Calculated properties

Crystal & Space group & System & Theory & Remark & Surface energy per unit area [J/m2] \\
\hline
Pb5S2SeTe2 & C2/m & (010) surface, 4.4 Å film & DFT-LDA & doubtful: it includes the strain energy of another functional's geometry & 0.39 \\
Hf$_2$N$_2$TiZr(010) surface & Amm2 & 15.0 Å slab & MACE-MPA-0 (machine-learned potential) & - & 2.00 \\
Pd3AuIn & Cmcm & (100) surface, 4.6 Å film & PET-OMat-S (machine-learned potential) & - & 1.08 \\
K$_2$NaO$_4$Sb(100) surface & I-4 & 9.2 Å slab & HISS+SOC & doubtful: it includes the strain energy of another functional's geometry & 0.35 \\